DFT results

Crystal; Symmetry; System; expt.; Method; Remark; Result
W; -; -; -; vdW-DF-cx; -; density of states within about 0.4 eV of the Fermi level 0.482 states/eV per atom
cubic NbC (0 0 1); -; 6.7 Å film; NbC (Fm-3m): mean surface energy 2.35 J/m²; DFT-PBEsol; doubtful: it includes the strain energy of another functional's geometry; surface energy 1.65 J/m²
CdSiCTe; R3m; -; -; DFT-r2SCAN; -; density of states within about 0.4 eV of the Fermi level 0.155 states/eV per atom
SnSi3; R3m; (11-20) surface, 6.1 Å film, hydrogen-capped; -; HSE06@PBE; -; ionization energy 5.19 eV
InAs; Imm2; Si substituting for In, under +2.25% of biaxial strain in the (110) plane, 1 in 16; -; DFT-PBE; -; theoretical gap between filled and empty levels 0.000 eV
NiSi2; Fm-3m; Co substituting for Ni, 1 in 8; -; DFT-PBE; -; density of states within about 0.4 eV of the Fermi level 0.257 states/eV per atom
O5 Ru1 W1; Amm2; -; -; DFT-PBEsol; -; density of states within about 0.4 eV of the Fermi level 0.260 states/eV per atom
Bi1 Br2 O2 Sb1; -; two-dimensional crystal; -; DFT (LDA); -; ionization energy 7.00 eV
O7 Sc2 Sn2; Fd-3m; -; -; DFT-PBEsol; -; lattice constant a 10.11 Å
Al1 As1 Ga3 In1 P4; Cm; -; -; DFT-r2SCAN; -; "density 4.199 g/cm³; mean distance to the nearest neighbour 2.388 Å; lattice constant a 13.07 Å; lattice constant b 3.946 Å; lattice constant c 9.664 Å; β of the conventional cell 119.3 °"
Al1 Ga2 P3; P3m1; -; -; DFT (LDA); -; "lattice constant a 3.827 Å; lattice constant c 9.372 Å"
Cu1 Hf2 Pt1; P4/mmm; -; -; optB88-vdW; doubtful: it includes the strain energy of another functional's geometry; formation energy -0.62 eV per atom
wurtzite AlP; P63mc; (10-10) surface, 10.0 Å film; -; DFT (LDA); -; ionization energy 5.82 eV
Hg2 S5 Zn3; P1; H(i)⁰, 30-atom cell, from the pure elements; -; r2SCAN+SOC; doubtful: it includes the strain energy of another functional's geometry; formation energy 2.29 eV
C1 Si3; P3m1; C(Si)⁰ (site 3 of 9), 36-atom cell; -; DFT (LDA); -; density of states within about 0.4 eV of the Fermi level 0.199 states/eV per atom
Al1 B2 Ga1 N4 (11-20); P3m1; 7.2 Å film; -; DFT-PBE; -; ionization energy 5.07 eV